DFT results

Task: estimate the PET-OMat-S (machine-learned potential) result for Mg₄ScSr (No. 216) (uniaxially strained by +1.6% along [110]).
Answer: strain energy 0.834 meV atom⁻¹ and stress along the uniaxial loading direction (positive for tension) 0.603 GPa

Task: estimate the DFT-LDA result for ordered Ge₀.₁₂₅Si₀.₈₇₅ (No. 121) (biaxially strained by +2% in the (001) plane).
Answer: strain energy 8.107 meV atom⁻¹ and average in-plane stress (σxx + σyy)/2 (tensile > 0) 3.177 GPa

Task: estimate the rVV10 result for BeS (P-3m1) (-1% biaxial strain in the (0001) plane).
Answer: strain energy 2.409 meV atom⁻¹ and average in-plane stress (σxx + σyy)/2 (tensile > 0) -2.182 GPa

Task: estimate the SevenNet-l3i5 (machine-learned potential) result for ordered HgS₀.₂Se₀.₂Te₀.₆ (No. 160) (+2% axial strain along [0001] at fixed cross-section).
Answer: strain energy 2.560 meV atom⁻¹ and stress along the uniaxial loading direction (positive for tension) 1.209 GPa